DFT results

- monoclinic InB3As2SbP [Pm]: DFT-r2SCAN (remark: without LO-TO splitting) highest zone-center phonon 739 cm-1